DFT-LDA gives a sheet of PtAsF (uniaxial strain εyy = +0.75%, y in-plane and ⊥ shortest lattice vector) (remark: doubtful) an ionization energy of 6.4 eV.
optB88-vdW predicts that a sheet of CuGaBr4 (+1% in-plane biaxial strain) has an ionization energy of 5.6 eV.
HSE06@PBE gives a sheet of ordered AlSe0.5S0.5 (remark: doubtful) an ionization energy of 6.6 eV.
PBE+D3(BJ) predicts that a sheet of Sb2SeTe2 (+3% in-plane biaxial strain) (remark: doubtful) has an ionization energy of 5.1 eV.
r²SCAN predicts that a sheet of HfSSe has an ionization energy of 5.9 eV.
rSCAN predicts that a sheet of SnSSe (remark: doubtful) has an ionization energy of 6.8 eV.
GGA-PBEsol predicts that a sheet of MoSe2 (uniaxial strain εyy = -2.4%, y in-plane and ⊥ shortest lattice vector) has an ionization energy of 5.3 eV.
HSEsol gives a sheet of TiSnS4 an ionization energy of 7.0 eV.